DFT results

When the band of the bend of OH bonded to Si (mixed with the Si-O stretch of OH bonded to Si; motion of the slab's own bonds; the 3rd highest in wavenumber of 3 such; 2 modes per cell) at the reacting site before the step Hf-O-H* + HfCl4 → Hf-O-HfCl3* + HCl (earlier: HfCl4 binds at O-H and loses Cl as HCl, then H2O replaces the grafted group's Cl with OH, releasing HCl (three times)) on α-cristobalite SiO2(101) with a single-silanol density of 4.9 nm⁻² (1.6 nm² supercell) is calculated with r2SCAN+rVV10 (remark: such values missed their lab check in r2SCAN+rVV10), the lowest harmonic normal-mode frequency within the band is 876 cm-1, the harmonic wavenumber of the highest mode in the band is 903 cm-1, the vibrational wavenumber (harmonic, probing field normal to the surface) is 903 cm-1 and the infrared absorption wavenumber (harmonic approx., in-plane field) is 879 cm-1. We ran r2SCAN ΔSCF on r2SCAN+rVV10 geometries on an O atom (bonded to H and C; donating an H bond to O) of intact adsorbed hexafluoroacetylacetone (enol) on fluorinated m-HfO2(001) with 7.6 bridging F/nm² (0.95 nm⁻² coverage) (remark: its lab check passed, but had no case like this; one of several forms of this termination; the surface is metastable, as it has a lower form; at best metastable, as a reacted form is lower) and found that its binding energy E_b of the oxygen 1s level with respect to the vacuum level of the surface without adsorbates (calibrated to one measured line) is 539.14 eV, its O 1s BE shift from the substrate signal is 2.70 eV, its ΔBE_initial(O 1s) vs. substrate peak is 0.99 eV and its O 1s final-state shift vs. the substrate line is 1.71 eV.